Simulation summary

Compound & Symmetry & System & Theory & Remark & Substitutional energy [eV] \\
\hline
Cd1 Hg2 Te3 & No. 156 & arsenic at the tellurium position (As_{Te}) (next to 4 Hg), sublattice concentration 1/12 & r²SCAN+D3(BJ) & doubtful: it includes the strain energy of another functional's geometry & 1.00 \\